DFT results

| compound | symmetry | system | theory | remark | maximum zone-center phonon frequency (no LO-TO splitting) [cm^-1] |
|---|---|---|---|---|---|
| tetragonal In1 Li1 O2 | I41/amd, No. 141 | (001)-plane biaxial strain: +2.4% | PBE | without LO-TO splitting | 488 |